Simulation summary

| Compound | Symmetry | System | Method | Result |
|---|---|---|---|---|
| Ruddlesden-Popper Ba$_{2}$ZrO$_{4}$ | I4/mmm | uniaxial strain ∥ [001]: +3% | r2SCAN | median energy of the optical transitions 8.698 eV; energy relative to the unstrained cell 6.674 meV/atom; uniaxial stress, positive in tension 4.266 GPa |
| HfTi$_{3}$Bi$_{2}$P$_{2}$ | P3m1 | - | PET-MAD-S 1.6 (machine-learned potential) | volume 19.3 Å³/atom |
| TaRuCoNi | Pmmm | - | r2SCAN+SOC | density of states within about 0.2 eV of the Fermi level 0.590 states/eV per atom; largest spin moment on one atom 1.274 μB; largest orbital moment on one atom, in size 0.057 μB |
| Ti$_{4}$CN$_{3}$ | Cmmm | - | AM05 | density of states within about 0.2 eV of the Fermi level 0.368 states/eV per atom |
| Sc$_{2}$BiSbSe$_{6}$ | Cm | - | HSE06+D3 | lattice constant a 19.35 Å; lattice constant b 3.955 Å; lattice constant c 6.854 Å; density 5.703 g/cm³; mean distance to the nearest neighbour 2.706 Å; β of the conventional cell 96.83 ° |
| MgCdHg$_{2}$Se$_{4}$ | P$\bar{1}$ | +1.2% equibiaxial strain in (010) | r2SCAN | mean electron mass 0.32 m_e |
| In$_{3}$GaSe$_{3}$S | Cm | - | HSE06+D3 | volume 28.1 Å³/atom |
| ZrIn$_{6}$ | Fm$\bar{3}$m | - | PBEsol | lowest optical phonon at the zone centre (negative if imaginary) 16.20 cm⁻¹ |
| Cs$_{2}$Ca$_{2}$H$_{2}$Cl$_{3}$F | Cmme | - | HSE06 | density 3.017 g/cm³; mean distance to the nearest neighbour 2.662 Å; lattice constant a 10.40 Å; lattice constant b 11.09 Å; lattice constant c 9.029 Å |
| MgCdZn4Se6 | P3m1 | -2.25% uniaxial strain along [1-100] | MS-PBEl | mean electron mass 0.12 m_e |
| Fe3CoMn2 | C2/m | +1.6% biaxial strain in the (001) plane, other dimensions held | HSE06 | net moment 2.93 μB/atom |
| Nb$_{8}$V | I4/mmm | under uniaxial strain of -2.4% in the [001] direction, other dimensions fixed | r2SCAN | mean distance to the nearest neighbour 2.771 Å; shortest distance from Nb to its first shell of neighbours 2.754 Å; longest distance from Nb to its first shell of neighbours 3.321 Å |